With r²SCAN, we obtain for Ca2Zr3O8 in C2/m an isochoric specific heat capacity (298 K) of 0.526 J/g·K.
Calculations on MgSe in P63/m with r2SCAN+rVV10 yield an isochoric specific heat capacity (298 K) of 0.443 J/g·K.
With r²SCAN, we obtain for monoclinic Cr2 Ga1 Na1 O8 in C2/m, no. 12 an isochoric specific heat capacity (298 K) of 0.664 J/g·K.
Calculations on monoclinic Pb6 S5 Se1 in C2/m, no. 12 with r2SCAN+rVV10 yield an isochoric specific heat capacity (298 K) of 0.196 J/g·K.
With r²SCAN, we obtain for eulytite (bismuth orthosilicate) an isochoric specific heat capacity (298 K) of 0.308 J/g·K.
With r2SCAN+rVV10, we obtain for monoclinic Bi1 Cu1 O2 in P2₁/m, no. 11 an isochoric specific heat capacity (298 K) of 0.275 J/g·K.
Calculations on monoclinic Ag2 Cu1 O7 P2 in C2/c, no. 15 with r²SCAN yield an isochoric specific heat capacity (298 K) of 0.462 J/g·K.
With r2SCAN+U, we obtain for rhombohedral Cr1 O3 V1 in R3c, no. 161 an isochoric specific heat capacity (298 K) of 0.602 J/g·K.
With r2SCAN+rVV10, we obtain for monoclinic K1 Li1 Se3 Ti1 in C2/c, no. 15 an isochoric specific heat capacity (298 K) of 0.423 J/g·K.
Calculations on monoclinic Ag1 F6 Pd1 Zn1 in C2/c, no. 15 with r²SCAN yield an isochoric specific heat capacity (298 K) of 0.501 J/g·K.
Calculations on orthorhombic Ge1 Na1 O4 Sm1 in Pnma, no. 62 with r²SCAN yield an isochoric specific heat capacity (298 K) of 0.441 J/g·K.
Calculations on rock-salt thulium nitride with r²SCAN yield an isochoric specific heat capacity (298 K) of 0.226 J/g·K.